DFT results

## Co atom at the Cu/Ta2N coincidence interface with Cu(111) parallel to Ta-terminated trigonal Ta2N(0001), one solute per 0.72 nm² of interface, lattice-matched at 13:9 surface cells with a 13.9° twist, mismatch strain of -1.2% and -1.2% taken up by Ta2N
r2SCAN meta-GGA results
remark: not checked against measurements; an idealized interface, with no sites tried inside the Ta2N
lowest segregation energy, referenced to a substitutional site in bulk Cu (negative values favour segregation): -0.28 eV

## Mg-doped Cu Σ5 (310)[001] symmetric tilt grain boundary (fcc), solute coverage of one atom per 0.81 nm²
RPBE results
remark: the same calculation in r2SCAN missed its lab check
lowest segregation energy, referenced to a substitutional site in bulk Cu (negative values favour segregation): -0.79 eV

## S at the Cu(111)/Ta-terminated rock-salt TaN(111) coincidence interface, one solute per 0.72 nm² of interface, lattice-matched at 13:9 surface cells with a 13.9° twist, mismatch strain of -2.3% and -2.3% taken up by TaN
RPBE results
remark: not checked against measurements; an idealized interface, with no sites tried inside the TaN; the partner has distorted
lowest segregation energy, referenced to a substitutional site in bulk Cu (negative values favour segregation): -1.01 eV

## Si at the Cu/TiN coincidence phase boundary with (111) planes facing each other and Ti-terminated TiN, one solute per 0.66 nm² of interface, lattice-matched at 4:3 surface cells with a 30° twist, mismatch strain of -2.4% and -2.4% taken up by TiN
r2SCAN meta-GGA results
remark: not checked against measurements; an idealized interface, with no sites tried inside the TiN
lowest segregation energy, referenced to a substitutional site in bulk Cu (negative values favour segregation): -0.59 eV

## Bi solute at the CSL-matched Cu(111)‖Ru(0001) interface, one impurity atom per 0.72 nm², near-coincidence match of 13:12 surface cells, in-plane rotation 16.1°, misfit accommodated by straining the ruthenium -2.7% and -2.7%
GGA-PBEsol results
remark: not checked against measurements; an idealized interface, with no sites tried inside the Ru
lowest segregation energy, referenced to a substitutional site in bulk Cu (negative values favour segregation): -0.40 eV

## Zr segregant at the O-terminated Cu(111)/SiO2(0001) coincidence interface (SiO2 as α-quartz), substituting for Cu 0.6 Å from the interface plane, towards the SiO2, one solute atom per 0.66 nm², matched at 4:1 surface cells, rotated by 0°, SiO2 strained by 2.8% and 2.8%
r2SCAN meta-GGA results
remark: not checked against measurements; an idealized interface, with no sites tried inside the SiO2; the solute relaxes over 1 Å off that site
segregation energy from substitutional solution in bulk copper (negative when the solute is bound): -3.23 eV

## Mg at the Cu(111)/3C-SiC(111) coincidence interface with Si-terminated SiC, substitutional at the Cu site under greatest compression, 0.72 nm² per solute, 13:9 supercell matching, rotation 13.9°, in-plane strain in SiC of -1.4% and -1.4%
r2SCAN meta-GGA results
remark: not checked against measurements; an idealized interface, with no sites tried inside the SiC
segregation energy from substitutional solution in bulk copper (negative when the solute is bound): 0.05 eV

## Mg impurity at the coincidence-matched Cu(111)/Ta(110) (bcc) heterointerface, substituting on the most compressed Cu site, one solute atom per 0.78 nm², matched at 14:10 surface cells, rotated by 10.2°, Ta strained by 3.1% and -2.7%
r2SCAN meta-GGA results
remark: not checked against measurements; an idealized interface, with no sites tried inside the Ta
segregation energy from substitutional solution in bulk copper (negative when the solute is bound): 0.10 eV

## Ru at the Cu(111)/N-terminated wurtzite AlN(000-1) coincidence interface, one solute per 0.72 nm² of interface, lattice-matched at 13:9 surface cells with a 13.9° twist, mismatch strain of -2.2% and -2.2% taken up by AlN
RPBE results
remark: not checked against measurements; an idealized interface, with no sites tried inside the AlN
lowest segregation energy, referenced to a substitutional site in bulk Cu (negative values favour segregation): -0.26 eV